Computed values

Q: What does MACE-MPA-0 (machine-learned potential) give for Cs2Rb3AgO2Te [Pmm2]?
A: The Voigt–Reuss–Hill shear modulus is 8.36 GPa, the Hill-averaged Young's modulus is 21.78 GPa, the frequency of the highest optical mode at Γ in the computed cell is 504.2 cm-1, the mixing energy relative to Cs5AgO2Te and Rb5AgO2Te in the P4/mmm structure is 2.634 meV per atom, the Poisson's ratio (Voigt–Reuss–Hill average) is 0.303 and the aggregate compressional wave velocity VP is 2.751 km/s.

Task: estimate the SevenNet-l3i5 (machine-learned potential) result for Y3RhIn2Al3 [P-62m].
Answer: Voigt–Reuss–Hill shear modulus 30.78 GPa, Hill-averaged Young's modulus 81.21 GPa, elastic modulus C11 105.0 GPa, elastic modulus C12 56.60 GPa, elastic modulus C13 57.47 GPa and elastic modulus C33 122.3 GPa

Task: estimate the LDA+U result for Sc2ZnHfO6 [R3].
Answer: Voigt–Reuss–Hill shear modulus 71.24 GPa, Hill-averaged Young's modulus 190.1 GPa, elastic modulus C11 324.1 GPa, elastic modulus C12 175.4 GPa and elastic modulus C13 123.8 GPa

Task: estimate the SevenNet-0 (machine-learned potential) result for Ag2SiTe3 [P21/c].
Answer: Voigt–Reuss–Hill shear modulus 8.37 GPa, Hill-averaged Young's modulus 22.64 GPa, Poisson's ratio (Voigt–Reuss–Hill average) 0.352, aggregate compressional wave velocity VP 2.510 km/s, polycrystalline shear wave velocity 1.200 km/s and Debye temperature (elastic) 129.6 K

Task: estimate the DFT (PBEsol) result for Li3AlGa2O6 [P-31m].
Answer: Voigt–Reuss–Hill shear modulus 61.15 GPa, Hill-averaged Young's modulus 158.8 GPa and Poisson's ratio (Voigt–Reuss–Hill average) 0.298

Task: estimate the PET-OMat-S (machine-learned potential) result for Ba3Mg2Cu2As4 [P-3m1].
Answer: Voigt–Reuss–Hill shear modulus 32.97 GPa, Hill-averaged Young's modulus 80.79 GPa, elastic modulus C11 96.76 GPa, elastic modulus C12 28.69 GPa, elastic modulus C13 25.47 GPa and elastic modulus C33 88.79 GPa

Task: estimate the PET-MAD-S 1.6 (machine-learned potential) result for BaHgBiH [P4/nmm].
Answer: Voigt–Reuss–Hill shear modulus 16.31 GPa, Hill-averaged Young's modulus 41.90 GPa, elastic modulus C11 58.18 GPa, elastic modulus C12 21.87 GPa, elastic modulus C13 23.54 GPa and elastic modulus C33 41.14 GPa

Task: estimate the DFT (PBEsol) result for ordered SnSe0.2Te0.8 [C2/m].
Answer: Voigt–Reuss–Hill shear modulus 30.51 GPa, Hill-averaged Young's modulus 75.70 GPa, frequency of the highest optical mode at Γ in the computed cell 121.7 cm-1, Poisson's ratio (Voigt–Reuss–Hill average) 0.240, aggregate compressional wave velocity VP 3.697 km/s and polycrystalline shear wave velocity 2.161 km/s

Q: What does MACE-MPA-0 (machine-learned potential) give for BaCuSn3 [I4mm]?
A: The Voigt–Reuss–Hill shear modulus is 16.55 GPa, the Hill-averaged Young's modulus is 44.47 GPa, the elastic modulus C11 is 60.36 GPa, the elastic modulus C12 is 40.93 GPa, the elastic modulus C13 is 38.95 GPa and the elastic modulus C33 is 69.19 GPa.

Q: What does MACE-MPA-0 (machine-learned potential) give for ZrSc3Au4 [I4mm]?
A: The Voigt–Reuss–Hill shear modulus is 36.16 GPa, the Hill-averaged Young's modulus is 96.00 GPa, the frequency of the highest optical mode at Γ in the computed cell is 185.5 cm-1, the Poisson's ratio (Voigt–Reuss–Hill average) is 0.327, the aggregate compressional wave velocity VP is 3.680 km/s and the polycrystalline shear wave velocity is 1.864 km/s.

Q: What does PET-MAD-S 1.6+D3(BJ) (machine-learned potential) give for AgCd2AlTe4 [I-42m]?
A: The Voigt–Reuss–Hill shear modulus is 13.63 GPa, the Hill-averaged Young's modulus is 37.07 GPa, the elastic modulus C11 is 54.83 GPa, the elastic modulus C12 is 38.98 GPa, the elastic modulus C13 is 38.67 GPa and the elastic modulus C33 is 53.39 GPa.

Q: What does PET-OMAD-S (machine-learned potential) give for CaScPt2Al [I-4m2]?
A: The Voigt–Reuss–Hill shear modulus is 25.09 GPa, the Hill-averaged Young's modulus is 69.43 GPa, the elastic modulus C11 is 111.0 GPa, the elastic modulus C12 is 90.53 GPa, the elastic modulus C13 is 82.90 GPa and the elastic modulus C33 is 176.4 GPa.

Q: What does MACE-MPA-0 (machine-learned potential) give for InGa2Al3As4Bi2 [Cm]?
A: The Voigt–Reuss–Hill shear modulus is 21.20 GPa, the Hill-averaged Young's modulus is 55.64 GPa, the frequency of the highest optical mode at Γ in the computed cell is 314.5 cm-1, the Poisson's ratio (Voigt–Reuss–Hill average) is 0.312, the aggregate compressional wave velocity VP is 3.829 km/s and the polycrystalline shear wave velocity is 2.002 km/s.

Task: estimate the HISS result for SrCuO6I [P312].
Answer: Voigt–Reuss–Hill shear modulus 53.96 GPa, Hill-averaged Young's modulus 138.7 GPa, elastic modulus C11 231.2 GPa, elastic modulus C12 96.40 GPa, elastic modulus C13 58.32 GPa and elastic modulus C33 132.2 GPa

Q: What does PBEsol0 give for Mg2Cd3ZnO6 [C2]?
A: The Voigt–Reuss–Hill shear modulus is 24.56 GPa, the Hill-averaged Young's modulus is 68.08 GPa, the frequency of the highest optical mode at Γ in the computed cell is 652.8 cm-1, the mixing energy relative to Mg5ZnO6 and Cd5ZnO6 in the P-4m2 structure is 2.980 meV per atom, the Poisson's ratio (Voigt–Reuss–Hill average) is 0.386 and the aggregate compressional wave velocity VP is 5.375 km/s.

Q: What does r2SCAN meta-GGA give for Ag2PbS3 [Cmc21]?
A: The Voigt–Reuss–Hill shear modulus is 10.84 GPa, the Hill-averaged Young's modulus is 30.40 GPa, the Poisson's ratio (Voigt–Reuss–Hill average) is 0.402, the aggregate compressional wave velocity VP is 3.429 km/s, the polycrystalline shear wave velocity is 1.387 km/s and the Debye temperature (elastic) is 158.9 K.

Q: What does PET-OMat-S (machine-learned potential) give for PtNiCu2 [I4/mmm]?
A: The Voigt–Reuss–Hill shear modulus is 55.70 GPa, the Hill-averaged Young's modulus is 151.4 GPa, the ΔE (vs. P4/mmm phase) is 5.09 meV per atom, the Poisson's ratio (Voigt–Reuss–Hill average) is 0.359, the aggregate compressional wave velocity VP is 4.489 km/s and the polycrystalline shear wave velocity is 2.106 km/s.

Task: estimate the DFT (PBEsol) result for Ge3N2O3 [Cmcm].
Answer: Voigt–Reuss–Hill shear modulus 92.25 GPa, Hill-averaged Young's modulus 237.2 GPa, Poisson's ratio (Voigt–Reuss–Hill average) 0.286, aggregate compressional wave velocity VP 7.357 km/s and polycrystalline shear wave velocity 4.029 km/s

Q: What does PET-OMat-S (machine-learned potential) give for Y4RuCo [I422]?
A: The Voigt–Reuss–Hill shear modulus is 14.03 GPa, the Hill-averaged Young's modulus is 39.37 GPa, the elastic modulus C11 is 108.0 GPa, the elastic modulus C12 is 62.26 GPa, the elastic modulus C13 is 40.13 GPa and the elastic modulus C33 is 111.6 GPa.

Q: What does PET-OMat-S (machine-learned potential) give for AuIrTe2 [R-3m]?
A: The Voigt–Reuss–Hill shear modulus is 24.53 GPa, the Hill-averaged Young's modulus is 66.67 GPa, the elastic modulus C11 is 107.9 GPa, the elastic modulus C12 is 46.09 GPa, the elastic modulus C13 is 56.54 GPa and the elastic modulus C33 is 214.4 GPa.

Q: What does PET-OMat-S (machine-learned potential) give for B7N6P [R3m]?
A: The Voigt–Reuss–Hill shear modulus is 247.9 GPa, the Hill-averaged Young's modulus is 586.8 GPa, the elastic modulus C11 is 606.8 GPa, the elastic modulus C12 is 156.5 GPa, the elastic modulus C13 is 125.0 GPa and the elastic modulus C33 is 765.1 GPa.

Q: What does BEEF-vdW give for Ag2ZnSiS2TeSe [Cm]?
A: The Voigt–Reuss–Hill shear modulus is 15.19 GPa, the Hill-averaged Young's modulus is 40.83 GPa, the frequency of the highest optical mode at Γ in the computed cell is 432.4 cm-1, the Poisson's ratio (Voigt–Reuss–Hill average) is 0.344, the aggregate compressional wave velocity VP is 3.642 km/s and the polycrystalline shear wave velocity is 1.775 km/s.

Q: What does PET-OMat-S+D3(BJ) (machine-learned potential) give for ordered Ba0.5Ca0.5As [P-6m2]?
A: The Voigt–Reuss–Hill shear modulus is 18.93 GPa, the Hill-averaged Young's modulus is 48.99 GPa, the elastic modulus C11 is 59.40 GPa, the elastic modulus C12 is 36.31 GPa, the elastic modulus C13 is 22.44 GPa and the elastic modulus C33 is 75.55 GPa.

Task: estimate the rVV10 result for PtSn2S5Se [P3m1].
Answer: Voigt–Reuss–Hill shear modulus 22.50 GPa, Hill-averaged Young's modulus 57.08 GPa, elastic modulus C11 128.9 GPa, elastic modulus C12 40.04 GPa and elastic modulus C13 22.75 GPa